DFT results

* O at the Σ13 (431) symmetric tilt grain boundary about [-111] in bcc Mo, one solute atom per 1.01 nm²: r2SCAN (remark: not checked against measurements) free-surface segregation energy from an interstitial site in bulk Mo (negative if bound) (solute left where the cleavage finds it) -4.10 eV